Calculated properties

Ca₄Ni₄Cd intermetallic (C2/m) by PBEsol+DMFT -> long-time d-shell moment in the paramagnet (maximum over sites) 0.064 Bohr magnetons, largest instantaneous d-shell moment m_inst 0.901 Bohr magnetons, quasiparticle mass enhancement 1/Z 1.246
MnCo2Al2Ga2 (P4mm) by PBEsol+DMFT -> long-time d-shell moment in the paramagnet (maximum over sites) 1.560 Bohr magnetons, largest instantaneous d-shell moment m_inst 2.355 Bohr magnetons, quasiparticle mass enhancement 1/Z 2.688